Simulation summary

ilmenite-type LiNbO3 (R-3), (10-11) surface, 13.0 Å film
functional: HSE06@PBE
computed direct band gap: 5.595 eV
experiment: bulk LiNbO3 (R3c): smallest direct gap 4.3 eV (single crystal, 298 K, direct transition)